{"formula": "Cr1 H2 Ni2", "sg": "P3̄m1", "case": "spin-unpolarized", "xc": "r²SCAN", "formation energy [eV per atom]": 0.10}
{"formula": "NaInTe2", "sg": "I4/mcm", "xc": "r²SCAN", "formation energy [eV per atom]": -0.75}
{"formula": "Cs2 F6 Ni1 V1", "sg": "Fm3̄m", "xc": "r²SCAN+U", "formation energy [eV per atom]": -2.80}
{"formula": "NaBaCoC2", "sg": "P3m1", "xc": "r²SCAN", "formation energy [eV per atom]": 0.04}
{"formula": "UPtGa2", "sg": "Cmcm", "xc": "PBE", "formation energy [eV per atom]": -0.52}
{"formula": "F2 Hg2 O2 Se1", "sg": "P2/c", "xc": "r²SCAN+rVV10", "formation energy [eV per atom]": -1.08}
{"formula": "Co4 K6 O11", "sg": "C2/m", "xc": "HSE06", "formation energy [eV per atom]": -1.26}
{"formula": "Fe1 O5 Ra3", "sg": "Ibam", "xc": "r²SCAN", "formation energy [eV per atom]": -2.39}
{"formula": "Cd2 Gd1 Pt4", "sg": "I4/mmm", "xc": "r²SCAN", "formation energy [eV per atom]": -0.61}
{"formula": "ZrZnAl2", "sg": "P42/mmc", "xc": "r²SCAN", "formation energy [eV per atom]": -0.52}
{"formula": "bismuth oxysulfide", "sg": "Pnma", "xc": "r²SCAN+rVV10", "formation energy [eV per atom]": -1.11}
{"formula": "Rb2CaMgI6", "sg": "Fm-3m", "xc": "r²SCAN+rVV10", "formation energy [eV per atom]": -1.56}
{"formula": "Li1 S8 Sc5", "sg": "P1̄", "xc": "r²SCAN", "formation energy [eV per atom]": -2.14}
{"formula": "sodium perrhenate", "sg": "Cmcm", "xc": "r²SCAN+rVV10", "formation energy [eV per atom]": -1.97, "measured": "NaReO4 (I41/a): formation enthalpy = -1.8 eV/atom (298.15 K)"}
{"formula": "Ag2 Ba1 O4", "sg": "Fmmm", "xc": "r²SCAN", "formation energy [eV per atom]": -0.99}
{"formula": "Ca2Mg17", "sg": "R-3m", "xc": "r²SCAN", "formation energy [eV per atom]": -0.03}